Task: estimate the r2SCAN meta-GGA result for Al₂AsGa₂P₃ in P3m1.
Answer: ΔH_f -0.60 eV per atom

Task: estimate the SG4 result for SrPd2SiAs in I4mm.
Answer: ΔH_f -0.82 eV per atom

Task: estimate the HSE06 hybrid DFT result for indium suboxide (In₂O) in P6₃mc.
Answer: ΔH_f -0.58 eV per atom

Task: estimate the r2SCAN meta-GGA result for Ba₃InN₃ in P6₃/m.
Answer: ΔH_f -0.51 eV per atom

Task: estimate the r2SCAN meta-GGA result for Cl₆MnNaSc in P312.
Answer: ΔH_f -2.11 eV per atom

Task: estimate the DFT-LDA result for ZrPd6In in P4/mmm (remark: doubtful: it includes the strain energy of another functional's geometry).
Answer: ΔH_f -0.69 eV per atom

Task: estimate the r²SCAN+D3(BJ)+SOC result for CuN₄Zr₃ in I4/mmm.
Answer: ΔH_f -1.47 eV per atom

Q: What does WC give for O₆Sc₂Sr₃ in I4/mmm (remark: doubtful: it includes the strain energy of another functional's geometry)?
A: The ΔH_f is -3.35 eV per atom.

Q: What does DFT (PBEsol) give for Ca₅STe₄ in I4̄m2?
A: The ΔH_f is -1.48 eV per atom.

Q: What does r2SCAN meta-GGA give for BaCu₂ in Fd3̄m?
A: The ΔH_f is 0.19 eV per atom.

Task: estimate the rVV10 result for ZrWSe2Te2 in P3m1.
Answer: ΔH_f -0.48 eV per atom

Q: What does r2SCAN meta-GGA give for GaIr₂SiSr₂ in P4mm?
A: The ΔH_f is -0.72 eV per atom.

Q: What does MS-B86bl give for MgSnSe2 in R-3m?
A: The ΔH_f is -0.75 eV per atom.

Q: What does r2SCAN meta-GGA give for GaLa₂Y in P4/mmm?
A: The ΔH_f is -0.29 eV per atom.

Task: estimate the SG4 result for S₂Sc₂Se in R3̄m (remark: doubtful: it includes the strain energy of another functional's geometry).
Answer: ΔH_f -1.76 eV per atom

Q: What does rSCAN give for Cs2KRhCl6 in Fm-3m (remark: doubtful: it includes the strain energy of another functional's geometry)?
A: The ΔH_f is -1.71 eV per atom.

Q: What does HSE06 hybrid DFT give for AuI₂Rb₃ in I4/mmm?
A: The ΔH_f is -1.20 eV per atom.

Q: What does r2SCAN meta-GGA give for C₄HfNb₂Ta in Pmmm?
A: The ΔH_f is -0.83 eV per atom.

Task: estimate the MACE-MPA-0+D3(BJ) (machine-learned potential) result for Al₄BrClI₂S₄ in P1.
Answer: ΔH_f -1.19 eV per atom

Q: What does r2SCAN meta-GGA give for Cd₂SeTe₅Zn₄ in P3m1?
A: The ΔH_f is -0.57 eV per atom.

Task: estimate the HSE06 hybrid DFT result for Mo5W in Cmmm.
Answer: ΔH_f 0.00 eV per atom

Q: What does r2SCAN meta-GGA give for AgGa₂Ge in P4/mmm (remark: doubtful: it relaxed to a cell whose proportions differ from the given one's by over 8%)?
A: The ΔH_f is 0.24 eV per atom.

Q: What does r2SCAN meta-GGA give for C₂HfN₂Ti₃ in I4/mmm?
A: The ΔH_f is -1.49 eV per atom.

Task: estimate the r2SCAN meta-GGA result for ScPb2TaO6 in Amm2.
Answer: ΔH_f -2.58 eV per atom

Task: estimate the HSE06 hybrid DFT result for Ti6IrBi in Pm-3.
Answer: ΔH_f -0.40 eV per atom

Task: estimate the r2SCAN meta-GGA result for MgTe₂Zn in Pmn2₁.
Answer: ΔH_f -0.79 eV per atom

Task: estimate the DFT (PBEsol) result for alpha-sodium disulfide.
Answer: ΔH_f -0.84 eV per atom
In experiments on it, the formation enthalpy is -397 kJ/mol for Na2S2, or -1.029 eV/atom (298 K).

Task: estimate the r²SCAN-L result for C₃Mo₂NbW₃ in P3m1 (remark: doubtful: it includes the strain energy of another functional's geometry).
Answer: ΔH_f -0.12 eV per atom

Q: What does r2SCAN meta-GGA give for Be₄MgSe₄Te in Imm2?
A: The ΔH_f is -0.88 eV per atom.

Task: estimate the PET-OMat-S (machine-learned potential) result for AlAsGaN in R3m.
Answer: ΔH_f -0.31 eV per atom

Q: What does DFT (PBEsol) give for CGd₃Sc in Pm3̄m?
A: The ΔH_f is -0.02 eV per atom.

Task: estimate the HSE06 hybrid DFT result for AgLi₅O₈Sb₂ in P4̄.
Answer: ΔH_f -1.50 eV per atom